DFT results

Within r²SCAN, LaZn2 (Fd-3m) is found to have a free-carrier plasma energy without interband screening of 4.37 eV, a lowest-energy plasmon of 11.65 eV, a localized surface plasmon resonance quality factor −ε1/ε2 at 633 nm of 0.45, a solar absorptance of an opaque sample of 31 %, a visible light transmittance of a 10 nm film of 20 % and a mean imaginary part of the interband dielectric function from 800 to 2500 nm of 56.
Within r²SCAN, Zn5Ge (Cmmm) is found to have a free-carrier plasma energy without interband screening of 9.98 eV, a minimum unscreened plasma energy over polarizations of 9.82 eV, a lowest-energy plasmon of 13.38 eV, a localized surface plasmon resonance quality factor −ε1/ε2 at 633 nm of 1.4, a solar absorptance of an opaque sample of 13 % and a visible light transmittance of a 10 nm film of 10 %.
Within r²SCAN, TaW (P21/m) is found to have a free-carrier plasma energy without interband screening of 7.36 eV, a minimum unscreened plasma energy over polarizations of 7.12 eV, a localized surface plasmon resonance quality factor −ε1/ε2 at 633 nm of 0.09, a solar absorptance of an opaque sample of 36 %, a visible light transmittance of a 10 nm film of 21 % and a mean imaginary part of the interband dielectric function from 800 to 2500 nm of 24.
Within r²SCAN, RuFeSrGe2 (I-4m2) is found to have a free-carrier plasma energy without interband screening of 3.33 eV, a minimum unscreened plasma energy over polarizations of 3.12 eV, a lowest-energy plasmon of 15.35 eV, a solar absorptance of an opaque sample of 51 %, a visible light transmittance of a 10 nm film of 26 % and a hyperbolic spectral bandwidth Δ(ħω) of 0.00 eV.
Within r²SCAN, Ni5GeP2 (Immm) is found to have a free-carrier plasma energy without interband screening of 4.70 eV, a minimum unscreened plasma energy over polarizations of 4.31 eV, a lowest-energy plasmon of 20.36 eV, a localized surface plasmon resonance quality factor −ε1/ε2 at 633 nm of 0.23, a solar absorptance of an opaque sample of 38 % and a visible light transmittance of a 10 nm film of 30 %.
Within r²SCAN, AuCuNi (Cmcm) is found to have a free-carrier plasma energy without interband screening of 5.57 eV, a minimum unscreened plasma energy over polarizations of 5.51 eV, a localized surface plasmon resonance quality factor −ε1/ε2 at 633 nm of 0.42, a solar absorptance of an opaque sample of 33 %, a visible light transmittance of a 10 nm film of 25 % and a hyperbolic spectral bandwidth Δ(ħω) of 0.00 eV.
PtRh5Y6 (Cmmm) was studied in r²SCAN, where its free-carrier plasma energy without interband screening equals 4.25 eV, its minimum unscreened plasma energy over polarizations equals 3.80 eV, its lowest-energy plasmon equals 11.19 eV, its localized surface plasmon resonance quality factor −ε1/ε2 at 633 nm equals 0.63, its solar absorptance of an opaque sample equals 39 % and its visible light transmittance of a 10 nm film equals 47 %.
NbTi2ScN4 (P2/m) was studied in r²SCAN, where its free-carrier plasma energy without interband screening equals 6.49 eV, its minimum unscreened plasma energy over polarizations equals 5.40 eV, its lowest-energy plasmon equals 2.82 eV, its transparency window width above the plasmon energy equals 0.00 eV, its localized surface plasmon resonance quality factor −ε1/ε2 at 633 nm equals 2.9 and its solar absorptance of an opaque sample equals 25 %.
Within r²SCAN, Au2Ca3Si4 (C2/m) is found to have a free-carrier plasma energy without interband screening of 3.72 eV, a minimum unscreened plasma energy over polarizations of 2.08 eV, a lowest-energy plasmon of 13.61 eV, a solar absorptance of an opaque sample of 55 %, a visible light transmittance of a 10 nm film of 32 % and a hyperbolic spectral bandwidth Δ(ħω) of 0.00 eV.
Within r²SCAN, Al9La2Ca (R-3m) is found to have a free-carrier plasma energy without interband screening of 3.34 eV, a minimum unscreened plasma energy over polarizations of 3.26 eV, a lowest-energy plasmon of 13.45 eV, a localized surface plasmon resonance quality factor −ε1/ε2 at 633 nm of 0.39, a solar absorptance of an opaque sample of 31 % and a visible light transmittance of a 10 nm film of 16 %.
Within r²SCAN, CdPt5As (P4/mmm) is found to have a free-carrier plasma energy without interband screening of 4.46 eV, a lowest-energy plasmon of 20.51 eV, a localized surface plasmon resonance quality factor −ε1/ε2 at 633 nm of 0.24, a solar absorptance of an opaque sample of 36 %, a visible light transmittance of a 10 nm film of 15 % and a hyperbolic spectral bandwidth Δ(ħω) of 0.00 eV.
Sr2Au5Zn2 (P4/mmm) was studied in r²SCAN, where its free-carrier plasma energy without interband screening equals 5.49 eV, its minimum unscreened plasma energy over polarizations equals 4.79 eV, its lowest-energy plasmon equals 10.23 eV, its localized surface plasmon resonance quality factor −ε1/ε2 at 633 nm equals 0.66, its solar absorptance of an opaque sample equals 29 % and its visible light transmittance of a 10 nm film equals 27 %.
Within r²SCAN, Rh5TiP (P4/mmm) is found to have a free-carrier plasma energy without interband screening of 4.83 eV, a minimum unscreened plasma energy over polarizations of 4.70 eV, a lowest-energy plasmon of 23.23 eV, a solar absorptance of an opaque sample of 39 %, a visible light transmittance of a 10 nm film of 15 % and a hyperbolic spectral bandwidth Δ(ħω) of 0.00 eV.
CuAg4 (P4/nmm) was studied in r²SCAN, where its free-carrier plasma energy without interband screening equals 8.79 eV, its minimum unscreened plasma energy over polarizations equals 8.45 eV, its localized surface plasmon resonance quality factor −ε1/ε2 at 633 nm equals 7.2, its solar absorptance of an opaque sample equals 11 %, its visible light transmittance of a 10 nm film equals 56 % and its hyperbolic spectral bandwidth Δ(ħω) equals 0.00 eV.
Within r²SCAN, Y3Ni2Rh2Si4 (Immm) is found to have a free-carrier plasma energy without interband screening of 3.23 eV, a minimum unscreened plasma energy over polarizations of 2.90 eV, a lowest-energy plasmon of 16.63 eV, a localized surface plasmon resonance quality factor −ε1/ε2 at 633 nm of 0.11, a solar absorptance of an opaque sample of 45 % and a visible light transmittance of a 10 nm film of 35 %.
AlPtSr (P4/nmm) was studied in r²SCAN, where its free-carrier plasma energy without interband screening equals 5.04 eV, its minimum unscreened plasma energy over polarizations equals 2.43 eV, its lowest-energy plasmon equals 12.06 eV, its localized surface plasmon resonance quality factor −ε1/ε2 at 633 nm equals 0.07, its solar absorptance of an opaque sample equals 36 % and its visible light transmittance of a 10 nm film equals 30 %.
Within r²SCAN, Rh2NiCaB (P4/mmm) is found to have a free-carrier plasma energy without interband screening of 3.75 eV, a minimum unscreened plasma energy over polarizations of 3.35 eV, a lowest-energy plasmon of 14.07 eV, a solar absorptance of an opaque sample of 43 %, a visible light transmittance of a 10 nm film of 18 % and a hyperbolic spectral bandwidth Δ(ħω) of 0.00 eV.
Within r²SCAN, TiNb2B4 (Immm) is found to have a free-carrier plasma energy without interband screening of 4.25 eV, a minimum unscreened plasma energy over polarizations of 4.10 eV, a lowest-energy plasmon of 22.59 eV, a solar absorptance of an opaque sample of 43 %, a visible light transmittance of a 10 nm film of 23 % and a hyperbolic spectral bandwidth Δ(ħω) of 0.00 eV.
Within r²SCAN+rVV10, ScY2Se4 (Imma) is found to have a free-carrier plasma energy without interband screening of 3.43 eV, a minimum unscreened plasma energy over polarizations of 3.15 eV, a lowest-energy plasmon of 1.32 eV, a transparency window width above the plasmon energy of 0.14 eV, a solar absorptance of an opaque sample of 68 % and a visible light transmittance of a 10 nm film of 82 %.
Sc2Zn3Ga2 (C2/m) was studied in r²SCAN, where its free-carrier plasma energy without interband screening equals 4.44 eV, its minimum unscreened plasma energy over polarizations equals 3.87 eV, its lowest-energy plasmon equals 14.04 eV, its solar absorptance of an opaque sample equals 44 %, its visible light transmittance of a 10 nm film equals 24 % and its hyperbolic spectral bandwidth Δ(ħω) equals 0.00 eV.
Within r²SCAN, AlCuFeTi (F-43m) is found to have a free-carrier plasma energy without interband screening of 3.89 eV, a lowest-energy plasmon of 16.12 eV, a solar absorptance of an opaque sample of 46 %, a visible light transmittance of a 10 nm film of 26 % and a mean imaginary part of the interband dielectric function from 800 to 2500 nm of 29.
Sc3Ag2Zn7 (R-3m) was studied in r²SCAN, where its free-carrier plasma energy without interband screening equals 4.75 eV, its minimum unscreened plasma energy over polarizations equals 4.55 eV, its lowest-energy plasmon equals 12.14 eV, its localized surface plasmon resonance quality factor −ε1/ε2 at 633 nm equals 0.67, its solar absorptance of an opaque sample equals 36 % and its visible light transmittance of a 10 nm film equals 43 %.
GaIn14Zn (Cmmm) was studied in r²SCAN, where its free-carrier plasma energy without interband screening equals 9.28 eV, its minimum unscreened plasma energy over polarizations equals 8.89 eV, its lowest-energy plasmon equals 11.20 eV, its localized surface plasmon resonance quality factor −ε1/ε2 at 633 nm equals 2.7, its solar absorptance of an opaque sample equals 9 % and its visible light transmittance of a 10 nm film equals 14 %.
Within r²SCAN, Zn2Ir7La3 (R-3m) is found to have a free-carrier plasma energy without interband screening of 2.04 eV, a minimum unscreened plasma energy over polarizations of 1.94 eV, a lowest-energy plasmon of 12.93 eV, a localized surface plasmon resonance quality factor −ε1/ε2 at 633 nm of 0.34, a solar absorptance of an opaque sample of 37 % and a visible light transmittance of a 10 nm film of 18 %.
Within r²SCAN, Cu4Pd5W (P4/mmm) is found to have a free-carrier plasma energy without interband screening of 5.33 eV, a minimum unscreened plasma energy over polarizations of 4.29 eV, a localized surface plasmon resonance quality factor −ε1/ε2 at 633 nm of 0.32, a solar absorptance of an opaque sample of 33 %, a visible light transmittance of a 10 nm film of 22 % and a hyperbolic spectral bandwidth Δ(ħω) of 0.00 eV.
Al3RhFe2 (P4/mmm) was studied in r²SCAN, where its free-carrier plasma energy without interband screening equals 3.20 eV, its lowest-energy plasmon equals 19.67 eV, its localized surface plasmon resonance quality factor −ε1/ε2 at 633 nm equals 0.00, its solar absorptance of an opaque sample equals 44 %, its visible light transmittance of a 10 nm film equals 28 % and its mean imaginary part of the interband dielectric function from 800 to 2500 nm equals 37.
GaRh5Hf2B2 (P4/mbm) was studied in r²SCAN, where its free-carrier plasma energy without interband screening equals 4.02 eV, its minimum unscreened plasma energy over polarizations equals 2.04 eV, its lowest-energy plasmon equals 14.62 eV, its solar absorptance of an opaque sample equals 47 %, its visible light transmittance of a 10 nm film equals 24 % and its hyperbolic spectral bandwidth Δ(ħω) equals 0.00 eV.
CuScSi2 (Cmcm) was studied in r²SCAN, where its free-carrier plasma energy without interband screening equals 3.40 eV, its minimum unscreened plasma energy over polarizations equals 2.17 eV, its lowest-energy plasmon equals 16.95 eV, its solar absorptance of an opaque sample equals 40 %, its visible light transmittance of a 10 nm film equals 20 % and its hyperbolic spectral bandwidth Δ(ħω) equals 0.00 eV.
IrPdZnAl (P4mm) was studied in r²SCAN, where its free-carrier plasma energy without interband screening equals 5.60 eV, its minimum unscreened plasma energy over polarizations equals 4.68 eV, its lowest-energy plasmon equals 19.36 eV, its localized surface plasmon resonance quality factor −ε1/ε2 at 633 nm equals 0.17, its solar absorptance of an opaque sample equals 43 % and its visible light transmittance of a 10 nm film equals 30 %.
Within r²SCAN, Zn5Ir6Hf (Cmmm) is found to have a free-carrier plasma energy without interband screening of 5.71 eV, a minimum unscreened plasma energy over polarizations of 5.43 eV, a lowest-energy plasmon of 19.60 eV, a solar absorptance of an opaque sample of 41 %, a visible light transmittance of a 10 nm film of 29 % and a hyperbolic spectral bandwidth Δ(ħω) of 0.00 eV.
Ti2Mo (C2/m) was studied in r²SCAN, where its free-carrier plasma energy without interband screening equals 3.60 eV, its minimum unscreened plasma energy over polarizations equals 3.34 eV, its lowest-energy plasmon equals 10.02 eV, its localized surface plasmon resonance quality factor −ε1/ε2 at 633 nm equals 0.04, its solar absorptance of an opaque sample equals 39 % and its visible light transmittance of a 10 nm film equals 20 %.
Within r²SCAN, AuRhY2 (P4/mmm) is found to have a free-carrier plasma energy without interband screening of 6.23 eV, a minimum unscreened plasma energy over polarizations of 6.16 eV, a lowest-energy plasmon of 11.10 eV, a localized surface plasmon resonance quality factor −ε1/ε2 at 633 nm of 0.53, a solar absorptance of an opaque sample of 39 % and a visible light transmittance of a 10 nm film of 45 %.